According to DFT-r2SCAN, an In atom (bonded to 6 O at 2.06 to 2.35 Å) in a-InGaZnO4 obtained at a quenching rate of 270 K ps⁻¹ (defect-free quenched configuration #2) (remark: such values missed their lab check, which had only other elements; a learned potential made the glass) has a quadrupole coupling constant C_Q of ¹¹⁵In of -240 MHz and a η (EFG) of 0.81.